Simulation summary

Pd-Co compound PdCo$_{6}$ (C2/m) / PBEsol / formation energy: 0.06 eV/atom
platinum silicide (Pt$_{4}$Si) (P4/nmm) / r2SCAN (remark: doubtful: it includes the strain energy of another functional's geometry) / formation energy: -0.47 eV/atom
indium gallium telluride (In$_{3}$GaTe$_{4}$) (Pmmm) / LDA (remark: doubtful: it includes the strain energy of another functional's geometry) / formation energy: -0.28 eV/atom
YScAu2Pb2 (P3m1) / rev-vdW-DF2 / formation energy: -0.55 eV/atom
Ta2Pd4Cu3 (C2/m) / PET-OMat-S (machine-learned potential) / formation energy: -0.28 eV/atom
tantalum iron phosphide (TaFeP) (Pnma) / PBEsol / formation energy: -0.97 eV/atom
Ir$_{7}$GeSi$_{6}$ (P4/mmm) / SevenNet-0 (machine-learned potential) / formation energy: -0.44 eV/atom
C$_{14}$H$_{24}$Ge$_{2}$ (C2/m) / r2SCAN+D3(BJ) / formation energy: -0.09 eV/atom
Ni$_{9}$Cd$_{3}$CN$_{2}$ (P$\bar{3}$m1) / HSE06 (remark: doubtful: it includes the strain energy of another functional's geometry) / formation energy: -0.06 eV/atom
Sc5Al3C (P63/mcm) / PBEsol / formation energy: -0.40 eV/atom
CsAs$_{4}$N$_{3}$O$_{6}$ (P6/mmm) / vdW-DF-C09 (remark: doubtful: it includes the strain energy of another functional's geometry) / formation energy: -0.96 eV/atom
Cu2Tl2SiGeSe8 (C2) / PBEsol / formation energy: -0.25 eV/atom
ZrCo$_{6}$Ge$_{4}$Si$_{2}$ (P$\bar{6}$m2) / PET-OMat-S (machine-learned potential) / formation energy: -0.43 eV/atom
Ta$_{2}$MnFeIr$_{2}$Al$_{2}$ (P$\bar{4}$m2) / r2SCAN / formation energy: -0.61 eV/atom
Ag-Co-Al compound Ag$_{4}$CoAl$_{5}$ (P4/mmm) / PBEsol / formation energy: -0.16 eV/atom
Fe-Co compound Fe$_{4}$Co$_{3}$ (I4/mmm) / r2SCAN (remark: doubtful: it includes the strain energy of another functional's geometry) / formation energy: -0.19 eV/atom